Computed values

Q: What does DFT-r2SCAN give for Sc2Mg2Zr4Nb2Al9 (P-6m2, no. 187)?
A: The magnetization M is 0.1 μB per atom.

Task: estimate the DFT-r2SCAN result for NiSn4 (P3121, no. 152).
Answer: modulus of rigidity (G) 27 GPa and Young's modulus E 72 GPa

Q: What does DFT-PBEsol give for CsLi2Au4 (P4/mmm, no. 123)?
A: The density ρ is 10.43 g/cm³, the formation energy ΔEcp relative to the most competing phases is 49 meV per atom and the DOS at the Fermi level is 0.22 per eV per atom.

Q: What does DFT-r2SCAN give for Zn5SCl4 (I41/a, no. 88)?
A: The density ρ is 2.54 g/cm³, the formation energy ΔEcp relative to the most competing phases is 200 meV per atom and the cohesive energy (E_coh) is 2.37 eV atom⁻¹.

Task: estimate the DFT-r2SCAN result for the (0001) surface of MgCdS2 (R32, no. 155).
Answer: surface energy 0.4 J/m²

Task: estimate the r2SCAN+rVV10 result for Rh4GaGeAs2 (Pm, no. 6).
Answer: V/N 15 Å^3/atom

Q: What does DFT-r2SCAN give for the (010) surface of Ba3FeSi2O8 (C2/m, no. 12)?
A: The valence band maximum below the vacuum level is 3.5 eV.

Q: What does DFT-HSE06 give for Sr6ZrO8 (Fm-3m)?
A: The calculated smallest direct gap is 5.32 eV.